Simulation summary

With r2SCAN+U, we obtain for Sr2Co2O5 [C2] a calculated least direct gap of 1.72 eV. Calculations on K2CuTaS4 [Fddd] with HSE06 hybrid DFT yield a calculated least direct gap of 3.51 eV. With HSE06 hybrid DFT, we obtain for Mo2SiSe6 [P2] a calculated least direct gap of 1.88 eV. With r2SCAN meta-GGA, we obtain for LiCr2F6 [C2/c] a calculated least direct gap of 0.66 eV. With HSE06 hybrid DFT, we obtain for LaLuO2F2 [C2/c] a calculated least direct gap of 6.26 eV, a density of 7.03 g/cm³ and an energy above competing phases of 18 meV/atom. Calculations on YBS3 [Pna21] with HSE06 hybrid DFT yield a calculated least direct gap of 3.35 eV and a density of 3.40 g/cm³. With r2SCAN+rVV10, we obtain for RbAuI3 [C2/m] a calculated least direct gap of 0.65 eV. Calculations on K2Ag2HfS4 [C222] with HSE06 hybrid DFT yield a calculated least direct gap of 3.29 eV.